formula, system, functional, remark, ¹⁷O isotropic hyperfine coupling constant [MHz], principal value of A(¹⁷O) with the smallest magnitude [MHz], principal ¹⁷O hyperfine coupling constant of intermediate magnitude [MHz], ¹⁷O hyperfine tensor eigenvalue of greatest magnitude [MHz]
a-InGaZnO₄ model prepared by cooling at 3 K/ps, "O atom (neighbours Ga at 1.85 Å (which has 4 O), In at 2.13 Å (6 O), In at 2.25 Å (5 O); 2.73 Å from the defect) at an O vacancy (charge +1; the missing O was bonded to 3 In; nearest metals In at 1.8 Å, In at 2.3 Å, In at 2.4 Å, Ga at 2.9 Å and Ga at 3.5 Å)", r2SCAN meta-GGA, not checked against measurements; a learned potential made the glass; it may ionize in a larger cell; this form is never the stable one in HSE06, -77.0, -68.0, -68.0, -96.0